First-principles data

| Crystal | Symmetry | Case | Functional | Remark | Formation enthalpy [eV] |
|---|---|---|---|---|---|
| RuPdGaAl | Pmmm | neutral Ru-on-Pd antisite (Ru_Pd), relative to the pure elements, supercell of 32 atoms | PET-OMAD-S (machine-learned potential) | - | 0.47 |
| Ti₃GeN₂ | P6₃/mmc | neutral Ti-site vacancy (V_Ti) (6-fold site), relative to the pure elements, supercell of 48 atoms | DFT (LDA) | doubtful: it includes the strain energy of another functional's geometry | 4.38 |
| Ta₃W₃Mo | Cm | neutral Mo-site vacancy (V_Mo), relative to the pure elements, supercell of 28 atoms | BEEF-vdW | doubtful: it includes the strain energy of another functional's geometry | 3.85 |
| Fe₅Rh | P3̄m1 | neutral Rh-site vacancy (V_Rh), 36-atom host supercell, Fe-rich regime | PET-OMat-S (machine-learned potential) | - | 2.22 |
| Zr₂VSi₂ | P4/mbm | neutral Zr-site vacancy (v_Zr), relative to the pure elements, supercell of 30 atoms | DFT (r2SCAN) | - | 4.60 |
| GeSi₁₅ | Amm2 | neutral He interstitial defect (Heᵢ), 32-atom host supercell, Si-rich regime | DFT (LDA) | doubtful: it includes the strain energy of another functional's geometry | 0.78 |
| Ba2CaBiO6 | R-3 | neutral Ba vacancy, 30-atom cell, from the pure elements | DFT (PBEsol) | - | 9.63 |
| CaPtCuGa₂ | I4̄m2 | neutral Cu-site vacancy (V_Cu), relative to the pure elements, supercell of 25 atoms | PET-OMAD-S (machine-learned potential) | - | 0.02 |
| RuNi₄Al₅ | P4/m | neutral Al-site vacancy (V_Al) (8-fold site), relative to the pure elements, supercell of 30 atoms | DFT (PBEsol) | - | 2.79 |
| Cd5S2Te3 | Imm2 | neutral Cd vacancy (next to 4 Te), 30-atom cell, from the pure elements | hybrid DFT (HSE06) | doubtful: it includes the strain energy of another functional's geometry | 3.37 |
| La₃In₃Ga | P1̄ | neutral Ga-site vacancy (V_Ga), relative to the pure elements, supercell of 28 atoms | r2SCAN+rVV10 | - | 2.09 |
| LaTiGe₃ | P6₃/mmc | neutral B interstitial defect (Bᵢ), relative to the pure elements, supercell of 30 atoms | DFT (PBEsol) | - | 2.50 |
| Mn₅Co₆Ge | Immm | neutral Mn-site vacancy (V_Mn) (site 1 of 3), relative to the pure elements, supercell of 24 atoms | DFT (r2SCAN) | - | 3.11 |
| KLi6TaO6 | R-3m | neutral K vacancy, 56-atom cell, from the pure elements | DFT (r2SCAN) | - | 3.58 |
| TiTcPtAl | F-43m | neutral Ti-on-Al antisite, 32-atom cell, from the pure elements | hybrid DFT (HSE06) | doubtful: it includes the strain energy of another functional's geometry | 0.94 |
| Ba₄SrGaAl₅ | P6̄m2 | neutral Ba-site vacancy (V_Ba) (14-fold site), relative to the pure elements, supercell of 33 atoms | WC | doubtful: it includes the strain energy of another functional's geometry | 1.91 |